First-principles data

* ZnSe(001)–Na interface: r²SCAN interfacial energy per unit area (γ_int) -2.37 J/m2
* YP(100)/MgO(100) stack: r2SCAN+rVV10 (remark: this method failed a lab check: work of separation) work of separation W_sep 0.516 J/m2
* SrCl2(111) on SiO2(100) [P4_32_12]: r2SCAN+rVV10 with HSE06 band edges valence band discontinuity ΔEv (positive if higher in SrCl2) 1.62 eV, conduction band discontinuity ΔEc (positive if higher in SrCl2) 0.675 eV
* InAs/Al0.5Ga0.5As0.3125Sb0.6875 heterojunction grown on InP(001): HSE06 + spin-orbit coupling conduction band discontinuity ΔEc (positive if higher in Al0.5Ga0.5As0.3125Sb0.6875) 1.16 eV, valence band discontinuity ΔEv (positive if higher in InAs) -0.223 eV, computed bandgap of InAs 0.319 eV, computed bandgap of Al0.5Ga0.5As0.3125Sb0.6875 1.26 eV
* Re(0001)/monoclinic MoO2(100) stack, lattice match 3: r2SCAN+rVV10 work of separation W_sep 2.54 J/m2, shortest film–substrate distance 2.03 angstrom, work function of Re minus that of MoO2 0.618 eV
* rhombohedral LaAlO3: r²SCAN net magnetization 0.00 Bohr magnetons per atom
* Ti6SnN3 in P63/mmc: r²SCAN maximum atomic magnetic moment μ_max 0.23 μB, magnetisation μ0M 0.00 T, magnitude of the spin polarization at the Fermi level 0.00 %, magnetic energy difference ΔE = E_other − EFM (lowest-energy other order) -8 meV per magnetic atom
* I4/mmm In(110) on Pmn21 Ag3PS4(110): r2SCAN+rVV10 shortest film–substrate distance 2.77 angstrom, interface dipole potential -0.688 eV
* TiN(100)/Cs2O(0001): r2SCAN+rVV10 with HSE06 band edges (remark: this method failed a lab check: a barrier's change between two metals on one substrate) Schottky barrier Φn 1.66 eV, Schottky barrier Φp 0.609 eV
* single-layer ZrSe2 on a NbSe2 electrode: r2SCAN+rVV10 unrelaxed work of separation W_sep 0.266 J/m2, interfacial spacing 3.35 angstrom, contact work function 5.80 eV, E_vac(with sheet) − E_vac(without sheet) -0.0886 eV
* P-6m2 WC(10-10) on Pm-3m NiAl(111), fit 3: r2SCAN+rVV10 work of separation W_sep 4.16 J/m2, shortest film–substrate distance 1.90 angstrom, work function of WC minus that of NiAl 1.01 eV
* Pd3B(010)/AlGaN2(010) [wurtzite (10-10)] stack, lattice match 4: r2SCAN+rVV10 (remark: this method failed a lab check: work of separation) work of separation W_sep 2.28 J/m2